{"formula": "Na₂AgRhO₄", "sg": "P2/m", "xc": "DFT-r2SCAN", "volume [Å³ per atom]": 11.9}